Calculated properties

reaction Ru(Me-amd)2(CO)2* → Ru(CH3NC(CH3)NCH2)(Me-amd)(CO)2* + H* on Ru(0001) precovered with 5.0 CH3 per nm², 1.59 nm² cell, Me-amd: N,N'-dimethylacetamidinate by rev-vdW-DF2 (remark: this method missed its lab check on clean surfaces' barriers; any barrier to entering the layer is left out) -> transition-state energy referenced to the vapour-phase reactant -1.55 eV
the reaction Rh(EtCp)(cod)* → Rh(EtCp)* + cod* on Rh(211) precovered with 7.9 O per nm², 1.78 nm² cell, cod: 1,5-cyclooctadiene by RPBE//rev-vdW-DF2 (remark: the layer rearranges into a higher form than its reference, and a lower one may exist; DFT didn't follow the whole path) -> transition-state energy referenced to the vapour-phase reactant 2.39 eV
splitting of surface-bound CH3CH2OH into surface-bound CH2CH2OH and one H adatom on Mo(110) with C6H5C2H5 preadsorbed at an areal density of 1.7 nm⁻², 1.75 nm² cell, PhEt: ethylbenzene by r2SCAN+rVV10//rev-vdW-DF2 (remark: the same calculation in rev-vdW-DF2 missed its lab check on clean surfaces' barriers; the search may have missed a lower arrangement of the layer; any barrier to entering the layer is left out) -> transition-state energy referenced to the vapour-phase reactant -0.12 eV
the reaction IrCp(CO)2* → Ir(CO)2* + (Cp)* on Ir(211) precovered with 7.7 CO per nm², 1.82 nm² cell by rev-vdW-DF2 (remark: this method missed its lab check on clean surfaces' barriers; the saddle has no imaginary mode on a rigid slab) -> transition-state energy referenced to the vapour-phase reactant -2.86 eV